Calculated properties

interstitial Mg in organosilicate glass (SiCOH) where methyl groups number one-third of the Si atoms, charge 0, mean over cells' lowest sites / r2SCAN (remark: not checked against measurements; the glass is a bond-switching model) / solution energy with bulk magnesium as the reference state: 0.68 eV / solution energy relative to an isolated Mg atom: -1.03 eV
Si0.5Ge0.5(100)-2×1 surface with one hydrogen atom bonded to each end of every dimer, reaction Ge-H* + SiH4 → Ge-SiH3* + H2, 1.22 nm² cell / rev-vdW-DF2//r2SCAN+rVV10 (remark: not checked against measurements; one random arrangement of the alloy) / reaction energy before product desorption, relative to the separated reactants: -0.36 eV / ΔEr for non-interacting reactants going to non-interacting products: -0.33 eV / reaction energy for desorption of the gaseous product: 0.03 eV